First-principles data

Formula  System  Functional  Remark  Result
clean rutile SnO2(110) slab  ordered monolayer of the phosphonic acid C6H2F5O3P (R-PO(OH)2 → RPO3H* + H*, R = pentafluorophenyl, H* on a surface anion), 1.86 molecules per nm², 2 per cell  rev-vdW-DF2  this kind of calculation missed its lab check; sensitive to the slab's thickness; such tilts were far too large; protons moved, so the layer isn't quite the equation's product  mean tilt of the tails from the surface normal 41 degrees
the reaction Si3H8* → SiH3SiH2* + SiH3* on Si-terminated Mo3Si(110) precovered with 3.0 CO per nm²  1.35 nm² cell  harmonic transition-state theory on r2SCAN+rVV10//rev-vdW-DF2  the same calculation in rev-vdW-DF2 missed its lab check on clean surfaces' barriers  log10 of the reaction probability per collision from the gas (300 °C, if the layer doesn't block it) 0.0